With DFT (r2SCAN), we obtain for MgCo6Si6 [#191] a net magnetic moment μ of 0.00 Bohr magnetons per atom. Calculations on EuRe4B4 [#86] with DFT-PBE yield a net magnetic moment μ of 0.00 Bohr magnetons per atom. Calculations on CaTa2O4 [#58] with DFT (r2SCAN) yield a net magnetic moment μ of 0.00 Bohr magnetons per atom. With r2SCAN+U+rVV10, we obtain for NbVCl4 [P2/c] a net magnetic moment μ of 0.00 Bohr magnetons per atom. Calculations on Zr4Os5Al [#123] with DFT-PBE yield a net magnetic moment μ of 0.00 Bohr magnetons per atom. With r2SCAN+U, we obtain for Mn3TiO6 [#146] a net magnetic moment μ of 0.30 Bohr magnetons per atom. With DFT (r2SCAN), we obtain for Rb2LiWBr6 [#160] a net magnetic moment μ of 0.00 Bohr magnetons per atom. Calculations on ZrCoAs [#186] with DFT (r2SCAN) yield a net magnetic moment μ of 0.00 Bohr magnetons per atom. With DFT (r2SCAN), we obtain for RuBe3 [P63/mmc] a net magnetic moment μ of 0.00 Bohr magnetons per atom. Calculations on MnTe2 [Pnnm] with r2SCAN+rVV10 yield a net magnetic moment μ of 0.00 Bohr magnetons per atom. With r2SCAN+rVV10, we obtain for Sr4BiBr5 [#71] a net magnetic moment μ of 0.00 Bohr magnetons per atom. With HSE06+D3, we obtain for BiB3S6 [#146] a net magnetic moment μ of 0.00 Bohr magnetons per atom.